DFT results

Within HSE06, MgCd3Te4 (P-43m) is found to have an average volume per atom of 34.9 A^3/atom.
Within PET-OMAD-S (machine-learned potential), Mo1 Ta1 V1 (No. 74) is found to have an average volume per atom of 15.6 A^3/atom.
Be1 Cd1 Mg4 S3 Te3 (No. 8) was studied in WC, where its average volume per atom equals 25.7 A^3/atom.
Within PET-OMat-S (machine-learned potential), Co4 Ni1 Pd1 (No. 156) is found to have an average volume per atom of 11.7 A^3/atom.